Computed values

At the r2SCAN+U level, KTl2UI6 (R3) shows a √⟨u_c²⟩ of I at 298 K of 0.272 Å and an I RMS displacement ⊥ c at 298 K of 0.249 Å.
According to r2SCAN, CaMg2N2 (calcium magnesium nitride) (P-3m1) has a √⟨u_c²⟩ of Ca at 298 K of 0.081 Å, a Ca RMS displacement ⊥ c at 298 K of 0.079 Å, a √⟨u_c²⟩ of Mg at 298 K of 0.073 Å, a Mg RMS displacement ⊥ c at 298 K of 0.072 Å, a √⟨u_c²⟩ of N at 298 K of 0.078 Å and a N RMS displacement ⊥ c at 298 K of 0.070 Å.
According to r2SCAN, Ca2N2F (C2/c) has a √⟨u_a²⟩ of F at 298 K of 0.091 Å, a √⟨u_b²⟩ of F at 298 K of 0.143 Å and a √⟨u_c²⟩ of F at 298 K of 0.098 Å.
According to r2SCAN, Pt3Ge2 (Pnma) has a √⟨u_a²⟩ of Pt at 298 K of 0.077 Å, a √⟨u_b²⟩ of Pt at 298 K of 0.074 Å, a √⟨u_c²⟩ of Pt at 298 K of 0.099 Å, a √⟨u_a²⟩ of Ge at 298 K of 0.089 Å, a √⟨u_b²⟩ of Ge at 298 K of 0.079 Å and a √⟨u_c²⟩ of Ge at 298 K of 0.079 Å.
At the r2SCAN+U level, MgMnSiO4 (magnesium manganese orthosilicate) (Pnma) shows a √⟨u_a²⟩ of Mg at 298 K of 0.085 Å, a √⟨u_b²⟩ of Mg at 298 K of 0.071 Å, a √⟨u_c²⟩ of Mg at 298 K of 0.071 Å, a √⟨u_a²⟩ of Mn at 298 K of 0.072 Å, a √⟨u_b²⟩ of Mn at 298 K of 0.076 Å and a √⟨u_c²⟩ of Mn at 298 K of 0.081 Å.
At the r2SCAN level, CaAl2Si2O8 (CAS2) (P-3c1) shows a √⟨u_c²⟩ of O at 298 K of 0.085 Å and an O RMS displacement ⊥ c at 298 K of 0.088 Å.
At the r2SCAN+rVV10 level, FrBr2 (I4/mmm) shows a √⟨u_c²⟩ of Fr at 298 K of 0.212 Å, a Fr RMS displacement ⊥ c at 298 K of 0.192 Å, a √⟨u_c²⟩ of Br at 298 K of 0.195 Å and a Br RMS displacement ⊥ c at 298 K of 0.206 Å.
At the r2SCAN+U level, BaMnSnF6 (P3) shows a √⟨u_c²⟩ of Ba at 298 K of 0.094 Å, a Ba RMS displacement ⊥ c at 298 K of 0.114 Å, a √⟨u_c²⟩ of Mn at 298 K of 0.142 Å, a Mn RMS displacement ⊥ c at 298 K of 0.092 Å, a √⟨u_c²⟩ of Sn at 298 K of 0.110 Å and a Sn RMS displacement ⊥ c at 298 K of 0.110 Å.